Compound & Space group & Case & Theory & Remark & net spin magnetisation per cell [Bohr magnetons] & Maximum local spin moment [Bohr magnetons] \\
\hline
Ag$_3$Cu$_3$N$_2$ & No. 115 & substitutional Mg on the Ag site (Mg$_{\mathrm{Ag}}$) (site 2 of 2), substituted fraction x = 1/12 & DFT (LDA) & doubtful & 0.000 & 0.000 \\